| Compound | Space group | Case | Functional | Remark | Result | experimental value |
|---|---|---|---|---|---|---|
| FeCoB2 | Pmn21 | - | PET-OMat-S (machine-learned potential) | - | bulk elastic modulus 275 GPa | - |
| MgPb(100) surface | #51 | 8.0 Å slab | DFT (PBE) | doubtful: it includes the strain energy of another functional's geometry | surface formation energy 0.37 J/m2 | - |
| Hf2VTiSi4 | #6 | - | DFT (PBEsol) | - | density of states N(E) averaged over approximately EF ± 0.4 eV 0.480 states/eV per atom | - |
| RbC8 | #191 | - | DFT (PBE) | - | bulk elastic modulus 96 GPa | - |
| Hg2ZnSe3 | #5 | - | DFT (PBE) | - | calculated widest band gap in the vicinity of the Fermi level 1.042 eV; calculated energy separation between the highest filled and lowest empty states 1.042 eV | - |
| WTiTe4 | P-6m2 | Bi substituting for Te (next to 3 Ti), 6.25% Bi | rev-vdW-DF2 | - | length of lattice vector a 3.575 Å; c 14.20 Å; doped-site bond distance d_avg, averaged over the 3 nearest neighbours 3.027 Å; volume change per atom 0.046 % | - |
| Y2O3 | R-3c | - | HSE06@PBE | - | calculated band gap 6.16 eV | Y2O3 (Ia-3): band gap 5.6 eV (approximate) |
| Si2GeN4 | #1 | neutral nitrogen vacancy (V_N) (site 6 of 16), calculated in a cell of 28 atoms | LAK | - | total spin magnetic moment of the cell 1 Bohr magnetons; largest on-site spin moment 0.252 Bohr magnetons | - |